Task: estimate the DFT (PBEsol) result for ordered In₀.₈Ga₀.₂P₀.₈As₀.₂ in I-4m2.
Answer: computed band-gap energy 0.42 eV

Task: estimate the mBEEF result for Ce2FeRuSi2 in P-4m2 (remark: doubtful).
Answer: computed band-gap energy 0.00 eV

Task: estimate the DFT (PBEsol) result for ZnBiP in P3m1.
Answer: computed band-gap energy 0.00 eV

Task: estimate the rev-vdW-DF2 result for Ge₂HfCl₇F in Cm.
Answer: computed band-gap energy 2.95 eV

Q: What does HISS+SOC give for LaPdCuLi in R3m?
A: The computed band-gap energy is 0.00 eV.

Q: What does HSE06+D3 give for silyl fluoride in P2₁/c?
A: The computed band-gap energy is 7.61 eV.

Task: estimate the hybrid DFT (HSE06) result for N-niobium(V) oxide in C2/m.
Answer: computed band-gap energy 3.19 eV
Measurements on Nb2O5 (U3O8 type) find a band gap of 3.3 eV.

Q: What does LC-ωPBE give for CaGeAs₂O₈ in C2/m?
A: The computed band-gap energy is 10.32 eV.

Q: What does hybrid DFT (HSE06) give for Ba2SrAl2SnS9 in P-3m1?
A: The computed band-gap energy is 0.00 eV.

Task: estimate the HISS result for C4O2S4 in P21/c (at 1 GPa).
Answer: computed band-gap energy 3.85 eV

Task: estimate the r2SCAN+D4 result for InGa3Al3As7 in R3m (-1.5% biaxial strain in the (0001) plane).
Answer: computed band-gap energy 0.97 eV

Q: What does B1WC give for BaBiCuTe3 in Cmcm?
A: The computed band-gap energy is 1.51 eV.